Calculated properties

SrMg3Ga (P21/m) by r²SCAN -> volume 26 Å³/atom
Ruddlesden-Popper CoSr₂O₄ by HSE06 -> theoretical gap of one spin 2.36 eV
Na4Sc3VSe8 (R-3m) by r²SCAN -> net magnetic moment 0.0 μB/atom
In₂CuSe₄ (C2/m, No. 12) by r2SCAN+rVV10 -> wavelength (dip in reflectance) 650 nm, reflectance (dip in reflectance) 26 %
TlLiCl₄ (P4̄2c, No. 112) by r2SCAN+rVV10 -> electron mass (in the ab plane) 0.62 m_e, electron mass (along c) 1.0 m_e
Zn2Mn(AsO4)2 (P-1) by r2SCAN+U -> mean electron effective mass 0.37 m_e
C16H36Cu2F12N6O4P2 (P-1) by r2SCAN+rVV10 -> field gradient Vzz (Cu) -8.21 ×10²¹ V/m², field gradient's asymmetry (Cu) 0.36, quadrupole coupling size (Cu) 43.7 MHz, highest NQR line (Cu) 22.3 MHz, field gradient Vzz (P) 0.22 ×10²¹ V/m², field gradient's asymmetry (P) 0.48
Al₃FeLa₂ (P6₃/mmc, No. 194) by r²SCAN -> formation energy -0.4 eV/atom
Cu₂PdMgSc₄ (R3̄m, No. 166) by r²SCAN -> permittivity at 633 nm (ε1) -2.0, permittivity at 633 nm (ε2) 12
CsMoO2(PO4) (Fddd) by r²SCAN -> quadrupole coupling size (Mo) 4.17 MHz, highest NQR line (Mo) 1.16 MHz, field gradient Vzz (P) 2.46 ×10²¹ V/m², field gradient's asymmetry (P) 0.88
C₁₇H₂₀AlNS (P1̄, No. 2) by r2SCAN+rVV10 -> volume 10 Å³/atom
Nb₃IrS₆ (P6₃22, No. 182) by r²SCAN -> interband ε2 (3 eV) 9.0, interband ε2 (5 eV) 11
MnW₂Ti (F4̄3m, No. 216) by r²SCAN -> plasma frequency 4.30 eV, rms Fermi velocity 4.46 ×10⁵ m/s, resistivity times mean free path 12.5 ×10⁻¹⁶ Ω m²
Na2Ru(OH)6 (P-3) by r2SCAN+rVV10 -> electron mass (in the ab plane) 15 m_e, electron mass (along c) 24 m_e
Zr₂CrSrN₄ (Cmcm, No. 63) by r²SCAN -> electrons per atom (filled shells, Cr 3d) 4.5, band centre from the Fermi level (filled shells, Cr 3d) -3.69 eV, electrons per atom (filled shells, Zr 4d) 2.3, band centre from the Fermi level (filled shells, Zr 4d) -4.01 eV, electrons per atom (filled shells, N 2p) 4.2, band centre from the Fermi level (filled shells, N 2p) -4.62 eV
ZrCaSb₂ (R3m, No. 160) by r2SCAN+rVV10 -> colour CIELAB (L*) 65, colour CIELAB (a*) 0.00, colour CIELAB (b*) -7, colour CIELAB (C*) 7
ReTlKCl₆ (P3̄1c, No. 163) by r2SCAN+rVV10 -> volume 30 Å³/atom
MoPt3 (I4/mmm) by r²SCAN -> electrons per atom (filled shells, Mo 4d) 5.1, band centre from the Fermi level (filled shells, Mo 4d) -3.22 eV, electrons per atom (filled shells, Pt 5d) 8.9, band centre from the Fermi level (filled shells, Pt 5d) -3.97 eV
Pd₇YSi₂ (I4/mmm, No. 139) by r²SCAN -> colour CIELAB (L*) 78, colour CIELAB (a*) -2, colour CIELAB (b*) 0.00, colour CIELAB (C*) 2
Be₁₇Ta₂ (R3̄m, No. 166) by r²SCAN -> volume 9 Å³/atom
Ta₂S₃ (P2₁/m, No. 11) by r²SCAN -> absorption of a small sphere in water (400 to 700 nm) 12 μm²/μm³, absorption of a small sphere in water (700 to 1350 nm) 7.2 μm²/μm³
ScLa₄Te₅ (I4/mmm, No. 139) by r2SCAN+rVV10 -> nearest neighbours (Sc–Te) 2.91 Å, nearest neighbours (La–Te) 3.20 Å
RuIr4Ga5 (P4/mmm) by r²SCAN -> volume 14 Å³/atom
In₃PtY₃Ge₂ (P6̄2m, No. 189) by r²SCAN (remark: metallic, and in good metals electrons carry most of the heat) -> bulk over shear modulus 2.27, longitudinal sound speed 4.11 km/s, transverse sound speed 2.16 km/s, mean sound speed 2.42 km/s, Debye temperature 256 K, minimum lattice thermal conductivity 0.59 W/(m K)
Ba2CeAg2Se5 (C2/m) by r2SCAN+rVV10 shifted to the HSE06 gap -> theoretical onset above band gap 0.42 eV, onset of direct absorption at 10 per μm 2.13 eV, direct absorption at 589 nm 7.3 per μm, efficiency of an ideal solar cell 0.5 μm thick by direct absorption 21.3 %
Ag₃La₂ (Fdd2, No. 43) by r²SCAN -> mean Bader charge (La) 1.30 e, mean Bader charge (Ag) -0.87 e
AlMgLiH₆ (P321, No. 150) by r2SCAN shifted to the HSE06 gap -> refractive index at 589 nm (across c) 1.95, refractive index at 589 nm (along c) 1.92
MoVLiO₄Cl (P2₁/m, No. 11) by r2SCAN+U -> mean electron effective mass 2.90 m_e
PaGa₂KBr₈ (P2/m, No. 10) by r2SCAN+rVV10 -> energy above hull 120 meV/atom, cohesive energy 3.40 eV/atom, density 3.94 g/cm³, formation energy with spin-orbit coupling -1.263 eV/atom
Cr₃Mo₂V₄ (P3̄m1, No. 164) by r²SCAN -> field gradient Vzz (Mo) -3.57 ×10²¹ V/m², field gradient's asymmetry (Mo) 0.00, quadrupole coupling size (Mo) 1.90 MHz, highest NQR line (Mo) 0.570 MHz
Bi₂AcRb₃Se₆ (C2/m, No. 12) by r2SCAN+rVV10 -> electron mass (at 3° from a) 0.50 m_e, electron mass (along b) 0.56 m_e, electron mass (at 3° from the normal to the ab plane) 3.4 m_e
Cu₃Cs₂F₈ (C2/m, No. 12) by r2SCAN shifted to the HSE06 gap -> refractive index at 589 nm (at 41° from a) 1.46, refractive index at 589 nm (at 26° from c) 1.50, refractive index at 589 nm (along b) 1.52